1. rhombohedral CdGa4Sb4S (R3m): r²SCAN+rVV10 bulk modulus K 56 GPa
2. CaFe2As2 (I4/mmm): DFT-r2SCAN max. atomic moment 2.80 μB, saturation magnetisation μ_0M_s 0.00 T, spin polarization ratio at the Fermi energy (absolute value) 0.00 %, energy gain of the FM state over the most stable alternative spin configuration -141 meV per magnetic atom; vs expt.: ordered moment 0.8 μB (for Fe)
3. monoclinic Sr3Ge2As4 (P21/c): r²SCAN+rVV10 mass density 4.81 g/cm³, energy relative to the most stable decomposition products -55 meV/atom, E_coh 3.88 eV/atom
4. AuIn2 (Fm-3m): DFT-r2SCAN mass density 9.99 g/cm³, energy relative to the most stable decomposition products -60 meV/atom, E_coh 3.05 eV/atom, density of states at the Fermi energy 0.33 per eV per atom; vs expt.: density 10.3 g/cm³
5. tetragonal ZnAu2SnSe4 (I-4): DFT-HSE06 magnetic moment 0.0 Bohr magnetons per atom
6. AgVS2 (P63/mmc), (0001) surface: DFT-r2SCAN work function Φ 4.5 eV
7. rhombohedral ordered Mg0.8Zn0.2Se (R3m): DFT-r2SCAN atomic volume 26 A^3/atom
8. tetragonal LiAg2In4 (P4/mmm): DFT-r2SCAN ΔEf -0.1 eV/atom